DFT results

With HSE06 (relaxed in HSE06), we obtain for amorphous InGaZnO4 containing an O_i defect (site relaxing to an O–O peroxide dimer in the 0 charge state, with neighbors Ga at 1.88 Å and Zn at 1.98 Å on one end, Zn at 2.02 Å and In at 2.45 Å on the other) (remark: a learned potential made the glass; not checked against measurements, and a related check on crystals missed; one site in one model; includes a lasting rearrangement of the glass) a (0/-) charge transition level below the CBM of 0.94 eV, a (-/2-) charge transition level below the CBM of 1.47 eV, a (0/2-) charge transition level above the VBM of 1.42 eV, a (0/-) charge transition level above the VBM of 1.69 eV and a (-/2-) charge transition level above the VBM of 1.16 eV.